DFT results

- hydroxylated anatase TiO2(001) surface (4.7 terminal OH/nm²), F atom (bonded to Ti of the surface; one of 2 alike) of reacted XeF2 (split into Xe (with no bond to the surface) and 2 × F (on Ti)), at a coverage of 0.78/nm²: r2SCAN+rVV10 (remark: the real surface's full reconstruction is left out; other products may be lower) bond length F-Ti (to the surface) 1.77 Å, height above the adsorbate-free surface's top heavy atom 0.3 Å
- pristine (001) facet of C54-type TiSi2, F atom (bonded to Ti, and to Ti of the surface; one of 2 alike) of intact adsorbed TiF4, at a coverage of 0.64/nm²: r2SCAN+rVV10 (remark: the thin slab distorts; the surface is metastable, as it has a lower form) bond length F-Ti 2.02 Å, bond length F-Ti (to the surface) 1.96 Å, height above the adsorbate-free surface's top heavy atom 2.0 Å